Computed values

At the ωB97M-V//ωB97X-D3(BJ) level, gas-phase fragmentation of the InCl$_2$(OCH$_2$CF$_3$)⁻ anion to InCl$_2$⁻ and neutral OCH$_2$CF$_3$ (remark: not checked against measurements) shows an E$_{diss}$ at 0 K of 2.19 eV.

At the ωB97M-V//ωB97X-D3(BJ) level, the gas-phase dissociation HfCp2Me⁺ → HfCpMe⁺ + Cp (remark: not checked against measurements) shows an E$_{diss}$ at 0 K of 5.21 eV.

According to ωB97M-V//ωB97X-D3(BJ), the gas-phase reaction BO$_2$⁻ → BO⁻ + O (remark: not checked against measurements) has an E$_{diss}$ at 0 K of 7.37 eV.

At the ωB97M-V//ωB97X-D3(BJ) level, the gas-phase dissociation SiH2(NEtMe)⁻ → SiH2 + NEtMe⁻ (remark: not checked against measurements) shows an E$_{diss}$ at 0 K of 3.44 eV.

According to ωB97M-V//ωB97X-D3(BJ), the gas-phase reaction TaHF$_4$⁻ → TaHF$_3$⁻ + F (remark: not checked against measurements) has an E$_{diss}$ at 0 K of 5.98 eV.

At the ωB97M-V//ωB97X-D3(BJ) level, the gas-phase dissociation Co(NMe2)⁺ → Co + NMe2⁺ (remark: not checked against measurements; a ground state's spin is unsure; the ion is taken intact, though it has a lower isomer) shows an E$_{diss}$ at 0 K of 4.51 eV.

At the ωB97M-V//ωB97X-D3(BJ) level, the gas-phase dissociation SiCl2(OiPr)⁺ → SiCl(OiPr)⁺ + Cl (remark: not checked against measurements) shows an E$_{diss}$ at 0 K of 4.55 eV.

According to ωB97M-V//ωB97X-D3(BJ), the breakup of the free negative ion Si(SiH$_3$)Cl$_2$⁻ into Si(SiH$_3$)Cl and Cl⁻ fragments (remark: not checked against measurements) has an E$_{diss}$ at 0 K of 2.44 eV.

At the ωB97M-V//ωB97X-D3(BJ) level, the breakup of the free negative ion RuH$_2$Cl$_2$⁻ into RuHCl$_2$ and H⁻ fragments (remark: not checked against measurements) shows an E$_{diss}$ at 0 K of 4.43 eV.

According to ωB97M-V//ωB97X-D3(BJ), the gas-phase dissociation Sb(OMe)⁻ → Sb⁻ + OCH3 (remark: not checked against measurements) has an E$_{diss}$ at 0 K of 2.58 eV.

At the ωB97M-V//ωB97X-D3(BJ) level, the dissociation of gaseous GaCl$_3$(CO)⁺ into GaCl$_2$(CO) and Cl⁺ (remark: not checked against measurements) shows an E$_{diss}$ at 0 K of 6.42 eV.

According to ωB97M-V//ωB97X-D3(BJ), the gas-phase dissociation MoCl4(OtBu)⁻ → MoCl4⁻ + OtBu (remark: not checked against measurements) has an E$_{diss}$ at 0 K of 3.07 eV.

At the ωB97M-V//ωB97X-D3(BJ) level, the gas-phase dissociation SnMe2(OMe)⁺ → SnMe2 + OCH3⁺ (rearranged) (remark: not checked against measurements) shows an E$_{diss}$ at 0 K of 2.85 eV.

According to ωB97M-V//ωB97X-D3(BJ), gas-phase fragmentation of the LaCl$_3$(C$_2$H$_4$)⁻ anion to LaCl$_3$⁻ and neutral C$_2$H$_4$ (remark: not checked against measurements) has an E$_{diss}$ at 0 K of 1.09 eV.

According to ωB97M-V//ωB97X-D3(BJ), the gas-phase dissociation SiMe2(NCO)⁻ → SiMe2 + NCO⁻ (remark: not checked against measurements) has an E$_{diss}$ at 0 K of 2.05 eV.

At the ωB97M-V//ωB97X-D3(BJ) level, the gas-phase dissociation MoCp2Br2⁺ → MoCpBr2⁺ + Cp (remark: not checked against measurements) shows an E$_{diss}$ at 0 K of 3.30 eV.

According to ωB97M-V//ωB97X-D3(BJ), the dissociation of gaseous TaCl$_3$(NH$_2$)⁺ into TaCl$_2$(NH$_2$) and Cl⁺ (remark: not checked against measurements; a ground state's spin is unsure; spin-contaminated) has an E$_{diss}$ at 0 K of 10.59 eV.

At the ωB97M-V//ωB97X-D3(BJ) level, the gas-phase dissociation Co(CO)(NO)(SMe2)⁺ → Co(NO)(SMe2) + CO⁺ (remark: not checked against measurements; spin-contaminated) shows an E$_{diss}$ at 0 K of 9.02 eV.

At the ωB97M-V//ωB97X-D3(BJ) level, the gas-phase reaction IF$_4$⁻ → IF$_3$⁻ + F (remark: not checked against measurements) shows an E$_{diss}$ at 0 K of 3.90 eV.

According to ωB97M-V//ωB97X-D3(BJ), the gas-phase dissociation Te(OMe)⁻ → Te + OCH3⁻ (remark: not checked against measurements) has an E$_{diss}$ at 0 K of 2.47 eV.

At the ωB97M-V//ωB97X-D3(BJ) level, the gas-phase reaction CHBr⁻ → CH⁻ + Br (remark: not checked against measurements) shows an E$_{diss}$ at 0 K of 3.49 eV.

According to ωB97M-V//ωB97X-D3(BJ), the gas-phase dissociation Ta(NtBu)H⁺ → TaH⁺ + NtBu (remark: not checked against measurements) has an E$_{diss}$ at 0 K of 6.42 eV.

According to ωB97M-V//ωB97X-D3(BJ), the gas-phase dissociation Ir(EtCp)(C2H4)⁻ → Ir(EtCp)⁻ + C2H4 (remark: not checked against measurements) has an E$_{diss}$ at 0 K of 2.73 eV.

According to ωB97M-V//ωB97X-D3(BJ), the breakup of the free negative ion CHBrI$_2$⁻ into CHBrI and I⁻ fragments (remark: not checked against measurements) has an E$_{diss}$ at 0 K of 0.35 eV.